Within r2SCAN+rVV10, a-Zn25.2Ga10.4Si7.8O56.5 (remark: a learned potential made the glass) is found to have a high-frequency dielectric constant ε∞ of 3.37 and a static relative permittivity of 11.2. a-Hf13.9Si11.8Al9.1O65.2 was studied in r2SCAN+rVV10 (remark: a learned potential made the glass), where its high-frequency dielectric constant ε∞ equals 3.19 and its static relative permittivity equals 10.1.